{"compound": "a-SiO2 (4.1 OH/nm²)", "system": "surface O atom (bonded to Si, and to Hf of the adsorbate; 0.5 Å below the adsorbate-free surface's top heavy atom; one of 3 alike) beside the adsorbed product of the step O-H* + (O)2HfCl2* → (O)3HfCl* + HCl (earlier: HfCl4 binds at O-H and loses Cl as HCl, then the grafted group loses Cl as HCl to another O-H), θ = 0.69 nm⁻²", "method": "r2SCAN ΔSCF on r2SCAN+rVV10 geometries", "remark": "its lab check passed, but had no case like this; one small patch, and a learned potential made the glass; the surface is metastable, as it has a lower form; the product may have lower forms", "oxygen 1s ionisation energy referred to the adsorbate-free surface's vacuum level after calibration against a single measured line [eV]": 537.43, "O 1s binding energy shift relative to the substrate peak [eV]": -0.77, "initial-state part of BE(O 1s) − BE(substrate O 1s) [eV]": -0.31, "O 1s XPS shift due to final-state effects, measured from the substrate's own peak [eV]": -0.46}